Calculated properties

formula & symmetry & case & functional & result \\
\hline
RbYS₂ & R3̄m & - & r2SCAN+rVV10 & formation energy per atom -2.2 eV atom⁻¹ \\
Sr5Al2As6 & Pbam & at 600 K & r2SCAN+rVV10 & median free path of the heat carriers 16 nm; median velocity of the phonons responsible for heat conduction 2.5 km/s; median phonon scattering time for heat-carrying modes 5.7 ps \\
HoSI & Pmmn & - & r2SCAN+rVV10 & root mean square displacement (RMSD) of I along the crystallographic a axis at 298 K 0.115 Å; RMS atomic displacement (I, b axis, 298 K) 0.223 Å; rms displacement of I along c at 298 K 0.126 Å \\
Ca2RhNbO6 & P21/c & at 600 K & r²SCAN & phonon frequency at 50% of cumulative κ_lat (grain size 100 nm) 90 cm^-1; phonon frequency at 90% of cumulative κ_lat (grain size 100 nm) 312 cm^-1 \\